Computed values

We ran r2SCAN meta-GGA on NaPdAl4As2 (R-3m) and found that its shear modulus is 36 GPa and its Young's modulus is 89 GPa.

When SnP2O6 (R-3) (temperature: 300, grain: 20) is calculated with Boltzmann equation in PET-MAD, on a structure that the potential relaxed and DFT didn't, the mean lattice thermal conductivity at 300 K by the Boltzmann equation in a learned potential is 13.17 W/(m K), the lattice thermal conductivity in its best direction at 300 K by the Boltzmann equation in a learned potential is 13.55 W/(m K), the lattice thermal conductivity in its worst direction at 300 K by the Boltzmann equation in a learned potential is 12.98 W/(m K), the ratio of the best direction's lattice thermal conductivity to the worst's at 300 K by the Boltzmann equation in a learned potential is 1.04, the mean lattice thermal conductivity with one isotope of each element at 300 K by the Boltzmann equation in a learned potential is 13.39 W/(m K) and the mean width of the phonons, as a share of their frequency, at 300 K by the Boltzmann equation in a learned potential is 1.33 %.